Q: What does HSE12 give for Sc2TiTe4 in Cmmm (on the lattice of Sc2HfTe4)?
A: The calculated VBM–CBM gap is 0.00 eV.

Q: What does HSE06 give for LuGa4N5 in I4/m?
A: The calculated VBM–CBM gap is 2.43 eV.

Q: What does PBEsol give for Hf3Pd in P4/mmm?
A: The cell volume per atom is 19.4 Å³/atom.

Q: What does PBEsol+DMFT give for rhombohedral AuCuF6 in R-3?
A: The largest persistent d-electron local moment in the paramagnet is 0.349 Bohr magnetons and the maximum instantaneous local moment of a d shell is 0.983 Bohr magnetons.

Q: What does r2SCAN give for tetragonal MgLaZnIn2 in I4mm?
A: The average DOS within approximately ±0.2 eV of the Fermi level is 0.287 states/eV per atom, the ħω_p (directional average) is 4.061 eV, the Drude plasma frequency for light polarized in the basal plane is 4.584 eV, the bare c-axis plasma frequency ωp,c is 2.731 eV, the direction-averaged ρλ is 22.66 10⁻¹⁶ Ω m² and the ab-plane ρ × λ is 18.95 10⁻¹⁶ Ω m².

Q: What does r²SCAN+SOC give for orthorhombic Ba2Au2In in Immm?
A: The ΔEf is -0.72 eV atom⁻¹.

Q: What does MACE-MPA-0 (machine-learned potential) give for monoclinic AgAlSeTe in Cc?
A: The isotropic shear modulus μ (Hill approximation) is 15.15 GPa, the VRH-averaged elastic modulus E is 40.67 GPa, the ν (Hill average) is 0.342, the longitudinal sound velocity vl (polycrystalline) is 3.555 km s⁻¹, the aggregate shear-wave velocity VS is 1.742 km s⁻¹ and the Debye temperature (elastic) is 191.0 K.

Task: estimate the MACE-MPA-0 (machine-learned potential) result for SnGeSi6 in Cm.
Answer: highest Γ-point phonon frequency of the simulation cell 428.4 cm^-1 and ΔH_mix relative to SnSi3 (C2/m) and GeSi3 (C2/m) 0.907 meV/atom

Q: What does r2SCAN give for MnFePt2Ni4 in C222?
A: The ΔEf is -0.25 eV atom⁻¹.

Task: estimate the r2SCAN result for hexagonal ordered KSe0.5S0.5 in P63mc (+3% biaxial strain in the (0001) plane).
Answer: E_strain 8.212 meV/atom and average in-plane stress (tensile positive) 1.306 GPa

Q: What does PBEsol give for Pt in Im-3m?
A: The density is 21.31 g/cm³, the average distance from each atom to its closest neighbor is 2.703 Å, the lattice parameter a is 3.121 Å and the smallest separation between any platinum atom and another atom is 2.703 Å.
As measured, Pt (cubic, Fm-3m) has a density of 21.5 g/cm³ (298 K).

Task: estimate the MACE-MPA-0 (machine-learned potential) result for monoclinic MgCdCuInSe4 in Cm.
Answer: aggregate shear-wave velocity VS 1.804 km s⁻¹ and Debye temperature (elastic) 201.0 K

Q: What does r2SCAN give for RaSr2Se3 in P-3m1 (+2% biaxial strain in the (11-20) plane)?
A: The E_strain is 6.525 meV/atom and the average in-plane stress (tensile positive) is 1.517 GPa.

Q: What does r2SCAN give for Sr3In in P4/mmm?
A: The average DOS within approximately ±0.2 eV of the Fermi level is 0.873 states/eV per atom, the mean Fermi velocity ⟨vF⟩ is 4.132 10⁵ m/s, the ħω_p (directional average) is 3.533 eV, the Drude plasma frequency for light polarized in the basal plane is 3.350 eV, the bare c-axis plasma frequency ωp,c is 3.874 eV and the direction-averaged ρλ is 20.30 10⁻¹⁶ Ω m².

Task: estimate the PET-MAD-S 1.6 (machine-learned potential) result for TaAgGa in P4/nmm.
Answer: bulk modulus B0 121 GPa

Q: What does r2SCAN give for Ca4CdTe5 in I4/mmm?
A: The density is 4.774 g/cm³, the average distance from each atom to its closest neighbor is 3.125 Å, the lattice parameter a is 4.475 Å, the unit-cell edge length c is 31.63 Å and the avg. NN distance at the Cd site (6 neighbors) is 3.135 Å.